With r2SCAN, we obtain for substitutional Cl at the O site in a-InGaZnO with In:Ga:Zn = 1:2:1 (remark: a learned potential made the glass; not checked against measurements; the sites that gave a value needn't be typical) a standard deviation over sites of the Fermi level, counted upwards from the conduction band minimum, at which the ion takes two electrons and parts into a neutral O vacancy and a distant ion (charge +1) of 0.38 eV.